Formula	Space group	Method	Result
Rb2PtBr4	I4/mmm, #139	r2SCAN + SOC	VB spin splitting 0.00 meV; valence-band spin-splitting constant 0.00 eV Å; conduction-band spin splitting Δ_c 0.00 meV; spin-splitting coefficient α for conduction electrons 0.00 eV Å
Ba2TiVS6	P-3m1, #164	r2SCAN	5p-projected electron count per Ba site in the occupied bands 6.0; centre of gravity of the occupied Ba 5p states with respect to the top of the valence band -12.92 eV; 3d-projected electron count per Ti site in the occupied bands 2.7; 3d-projected electron count per V site in the occupied bands 3.6; centre of gravity of the occupied V 3d states with respect to the top of the valence band -3.06 eV; 3p-projected electron count per S site in the occupied bands 4.9